First-principles data

We ran r2SCAN on the NbRh (001) surface (P2/m, monoclinic) and found that its work function is 4.50 eV.
When the (203) surface of MgHf2N3 (Pnma) is calculated with r2SCAN, the work function is 2.06 eV.
When the Cu8Ge (301) surface (I4/mmm, tetragonal) is calculated with r2SCAN, the work function is 4.87 eV.
When the Ta2PtBe2 (100) surface (P4/mbm, tetragonal) is calculated with r2SCAN, the work function is 3.97 eV.
When the V3GaN (130) surface (Cmcm, orthorhombic) is calculated with r2SCAN, the work function is 4.35 eV.
When the (40-1) surface of Th3Pd2Si4 (C2/m) is calculated with r2SCAN, the work function is 3.62 eV.
We ran r2SCAN+rVV10 on the Li2Sr2Nb3O10 (100) surface (I4/mmm, tetragonal) and found that its work function is 2.41 eV.
When the (201) surface of Co3B (Pnma) is calculated with r2SCAN, the work function is 4.70 eV.
When the LaNi4Bi12 (110) surface (Im-3, cubic) (spin polarization neglected) is calculated with r2SCAN+rVV10, the work function is 4.18 eV.
We ran r2SCAN on the MnFe5Al6 (010) surface (Cmmm, orthorhombic) and found that its work function is 4.59 eV.
We ran r2SCAN on the La6Ir3Pd (20-1) surface (P2_1/m, monoclinic) and found that its work function is 2.93 eV.
We ran r2SCAN+rVV10 on the Ti3N2 (105) surface (Immm, orthorhombic) and found that its work function is 3.19 eV.
When the VMo4Si3 (101) surface (I4/mcm, tetragonal) is calculated with r2SCAN, the work function is 4.35 eV.
When the Ba2MnZn2As2O2 (105) surface (I4/mmm, tetragonal) is calculated with r2SCAN, the work function is 2.66 eV.
We ran r2SCAN on the Zr6Pb2O (201) surface (P4/mnc, tetragonal) and found that its work function is 3.60 eV.
When the wurtzite-derived β-copper gallium oxide (100) surface is calculated with r2SCAN, the work function is 4.82 eV.